Simulation summary

With vdW-DF2, we obtain for acetylacetone (enol) adsorbed on Pt(111), with a quarter layer of O in fcc hollows (2×2) (coverage 0.94 per nm², intact) (remark: a bond of the surface opens) a shortest bond from adsorbate C to surface O of 1.36 Å.